Calculated properties

hydroxylated bixbyite In2O3(111), with 3.4 bridging OH per nm², reaction O-H* + SiH(NMe2)3 → O-SiH(NMe2)2* + HNMe2 (first ligand exchange), 1.78 nm² cell by transition-state theory on r2SCAN+rVV10 (remark: this method missed its lab check on barriers) => common logarithm of the rate constant in s⁻¹ for the adsorbed reactant to cross the barrier at 100 °C 5.4, common logarithm of the rate constant in s⁻¹ for the adsorbed reactant to cross the barrier at 200 °C 6.8, common logarithm of the rate constant in s⁻¹ for the adsorbed reactant to cross the barrier at 300 °C 7.6, common logarithm of the rate constant in s⁻¹ for the adsorbed reactant to cross the barrier at 400 °C 8.3
H-terminated Si(001)-(2×1) except at the reaction site, reaction Cl* + H* → HCl(g) (recombinative desorption) with one atom from each of two neighbouring top atoms that aren't dimerised (GeH-Cl and GeH-H), 2.36 nm² cell by transition-state theory on RPBE//r2SCAN+rVV10 (remark: r2SCAN+rVV10 missed its lab check on barriers; a higher saddle may lie on the way; a lower path may exist; the surface rearranged as it relaxed) => log10 of the rate constant in s⁻¹ at 400 °C 1.4, log10 of the rate constant in s⁻¹ at 600 °C 4.0, log10 of the rate constant in s⁻¹ at 800 °C 5.7, log10 of the rate constant in s⁻¹ at 1000 °C 6.9
α-cristobalite SiO₂(101) with single silanols (one OH per surface Si) at 4.9 per nm², reaction O-H* + SiMe(OMe)3 → O-SiMe(OMe)2* + MeOH (first ligand exchange), 1.63 nm² cell by transition-state theory on HSE06-D3(BJ)//r2SCAN+rVV10 (remark: r2SCAN+rVV10 missed its lab check on barriers; a higher saddle may lie on the way) => common logarithm of the rate constant in s⁻¹ for the adsorbed reactant to cross the barrier at 100 °C -3.2, common logarithm of the rate constant in s⁻¹ for the adsorbed reactant to cross the barrier at 200 °C -0.1, common logarithm of the rate constant in s⁻¹ for the adsorbed reactant to cross the barrier at 300 °C 1.8, common logarithm of the rate constant in s⁻¹ for the adsorbed reactant to cross the barrier at 400 °C 3.2
H-terminated Si(001)-(2×1) except at the reaction site, reaction Ge2H6(g) → Ge2H5* + H* (dissociative adsorption) at the two atoms of one dimer (bare Ge and bare Ge), 2.36 nm² cell by transition-state theory on r2SCAN+rVV10 (remark: this method missed its lab check on barriers) => common logarithm of the rate constant in s⁻¹ for the adsorbed reactant to cross the barrier at 800 °C 10.1, common logarithm of the rate constant in s⁻¹ for the adsorbed reactant to cross the barrier at 1000 °C 10.4
hydroxylated (0001) surface of wurtzite-type ZnO, bearing 5.6 bridging OH groups per square nanometre, reaction O-H* + O-GaMe2* → (O)2GaMe* + CH4 (later ligand exchange; following O-H* + GaMe3 → O-GaMe2* + CH4; the grafted Ga is bonded to one O and one OH of the surface), 1.08 nm² cell by transition-state theory on RPBE//r2SCAN+rVV10 (remark: r2SCAN+rVV10 missed its lab check on barriers; may be largely strain; the polar slab has an unscreened field) => log10 of the rate coefficient in s⁻¹ for the barrier crossing out of an intermediate at 100 °C -3.0, log10 of the rate coefficient in s⁻¹ for the barrier crossing out of an intermediate at 200 °C 0.2, log10 of the rate coefficient in s⁻¹ for the barrier crossing out of an intermediate at 300 °C 2.3, log10 of the rate coefficient in s⁻¹ for the barrier crossing out of an intermediate at 400 °C 3.8